Simulation summary

* Dy₃SbO₃(100) slab (No. 12): band alignment in G0W0 (on r²SCAN's bands) (remark: about 0.5 eV less on a face of like energy; 4f levels left out) barrier for electrons from silicon by G0W0 at the most stable face 2.59 eV